Computed values

4H-SiC (P63mc), Ti on Si's site next to interstitial C, 4H polytype, charge +1, spin 1/2, on the quasi-cubic site of Si, about Cs symmetry, nucleus: Si with 4 C at 1.78 to 1.86 Å, 2.79 Å from the atom with the most spin by HSE06 (remark: this charge is never the stable one) -> spin-up minus spin-down electron count in the atom's Voronoi cell 0.045 electrons, s-orbital spin population in the atom's PAW sphere 0.007 electrons, PAW-sphere p spin population of the atom 0.032 electrons, d contribution to the site's PAW-sphere spin magnetisation 0.006 electrons
β-silicon nitride, C_Si–V_N center, on N bonded to 3 Si at 1.74 Å on average, magnetization 1 μB per cell at charge -2 and 0 μB per cell at charge -3, not the lowest-energy form at charge -3 by HISS (remark: the same atoms are lower as another defect; this method missed its lab check) -> (-2/-3) level relative to the valence band maximum 6.37 eV, (-2/-3) level's depth below the conduction band minimum 0.26 eV
ZrO2 in the polar orthorhombic Pca2_1 phase, in-plane cell vectors of the polar phase's (101) plane scaled by -3% biaxial strain, own orientation of lowest energy by r2SCAN+rVV10 (remark: not checked against measurements) -> pseudocubic lattice parameter, shortest axis 4.909 Å, second-longest pseudocubic lattice parameter 5.075 Å, longest cell edge in the pseudocubic setting 5.271 Å
Ir atom dissolved interstitially in amorphous MgSiO3, total charge +1, sample mean over the set of cells by r2SCAN (remark: a learned potential made the glass) -> q_Bader(Ir) at the starting point of migration 0.47 e, net spin moment at the start of migration 2 Bohr magnetons, distance between Ir and the closest neighboring atom in the initial configuration for migration 1.94 Å, strain energy of the glass in the initial state of migration 1.04 eV